Crystal & Symmetry & Method & Remark & Energy of mixing ΔE_mix (reference states: PbSiO4 and PbGeO4, both in space group Pmn21) [meV/atom] \\
\hline
ordered PbSi0.5Ge0.5O4 & #6 & PW91 & doubtful: it includes the strain energy of another functional's geometry & 2.375 \\